K2Ca(SO4)2·H2O (P21/m) by r2SCAN → density 2.60 g/cm3, ΔE vs. competing phases -5 meV per atom, cohesive energy (E_coh) 4.49 eV/atom; vs measured: density = 2.579 g/cm³ (syngenite)
SrCoP (P63/mmc), no spin by r2SCAN → atomic volume 19.6 Å3/atom